Formula	Case	Theory	Remark	Thermodynamically stable charge state for all Fermi levels in the gap of amorphous In2O3 [e]
oxygen vacancy with 2 incorporated hydrogen atoms near the interface of amorphous HfO2 on amorphous In2O3	in the amorphous HfO2, 1.0 Å away from interface 1	DFT-HSE06	one site in one model; shallow levels aren't counted; the passivant doesn't stay bonded at the defect	4